We ran LAK on r²SCAN geometries on an In atom (bonded to 5 O; 3.72 Å from the defect) at an O vacancy (charge +2; the missing O was bonded to 4 In; nearest metals In at 2.2 Å, In at 2.5 Å, In at 2.6 Å, In at 2.6 Å and In at 3.7 Å) in amorphous oxide with a metal composition of In:Ga:Zn = 10:1:1 (remark: such values missed their lab check, which had only other elements; a learned potential made the glass) and found that its ¹¹⁵In quadrupolar coupling constant C_Q is 219 MHz. We ran r²SCAN+rVV10 on the reaction AlCH3(g) → AlCH3* (adsorption of a growth species) on clean GaN(10-10) (1.32 nm² cell) (remark: not checked against measurements) and found that its energy change on adsorption ΔE is -3.38 eV. When the reaction RuOF4(g) + 1/3 Al(CH3)3(g) → Ru(s) + 1/3 AlF3(g) + CF2O(g) + H2(g) + HF(g) is calculated with ωB97M-V with measured sublimation enthalpies (remark: this method missed its lab check), the ΔH(298 K) of reaction is -5.83 eV. We ran r2SCAN meta-GGA on a Ga atom (neighbours O at 1.87, 1.89, 1.92, 1.97 and 1.99 Å; nearest metal Ga at 2.90 Å; 4.7 Å from the defect) at an O vacancy (charge +1; the missing O was bonded to 3 Ga; nearest metals Ga at 1.7 Å, Ga at 2.1 Å, Ga at 2.4 Å, Ga at 3.2 Å and Ga at 3.4 Å) in amorphous Ga2O3 (remark: a learned potential made the glass; this form is never the stable one in HSE06) and found that its s-orbital spin population in the atom's PAW sphere is 0.008 electrons, its atomic p spin population (PAW sphere) is 0.006 electrons and its d contribution to the atomic spin moment inside the PAW sphere is 0.001 electrons.